With HSE06 on r²SCAN geometries, we obtain for an In atom (bonded to 6 O; 3.00 Å from the defect) at interstitial H (charge -1; as H on metal; nearest metals Zn at 1.6 Å, In at 2.1 Å, Zn at 2.8 Å, In at 3.0 Å and Ga at 3.3 Å) in amorphous-phase InGaZnO4 (remark: such values missed their lab check, which had only other elements; a learned potential made the glass; usually not the lowest form at this charge) a quadrupole coupling constant C_Q of ¹¹⁵In of -222 MHz.